Computed values

CaBiO3 [R3], conduction electrons
functional: HSE06+SOC
remark: The electrons are so heavy that they may hop rather than move in bands, which the calculation assumes
Seebeck coefficient at 600 K and a carrier concentration of 1e+18 cm⁻³: -812 μV/K
Seebeck coefficient at 600 K and a carrier concentration of 1e+19 cm⁻³: -614 μV/K
Seebeck coefficient at 600 K and a carrier concentration of 1e+20 cm⁻³: -415 μV/K
Seebeck coefficient at 600 K and a carrier concentration of 1e+21 cm⁻³: -214 μV/K

Ba2Te3 [P-1], holes in the valence band
functional: r2SCAN+SOC
remark: The undoped crystal's own electrons and holes change the coefficient by 10 μV/K or more up to 10¹⁸ per cm³ at 900 K, and the second set's often at heavier doping and lower temperature too. Those values hang on the gap, and on giving electrons and holes the same relaxation time. r2SCAN usually makes a gap too narrow. HSE06 gives these bands a gap of 1.41 eV
Seebeck coefficient at 900 K and a carrier concentration of 1e+18 cm⁻³: 333 μV/K
Seebeck coefficient at 900 K and a carrier concentration of 1e+19 cm⁻³: 528 μV/K
Seebeck coefficient at 900 K and a carrier concentration of 1e+20 cm⁻³: 338 μV/K
Seebeck coefficient at 900 K and a carrier concentration of 1e+21 cm⁻³: 151 μV/K